Calculated properties

crystal & case & functional & remark & ¹⁷O QCC (C_Q) [MHz] \\
\hline
amorphous mixed oxide of indium, gallium and zinc in the atomic proportions 2:3:1 & O atom (bonded to 1 In and 3 Ga at 1.88 to 2.40 Å), defect-free, quenched sample 3 & LAK on r2SCAN geometries & such values missed their lab check; a learned potential made the glass & 3.12 \\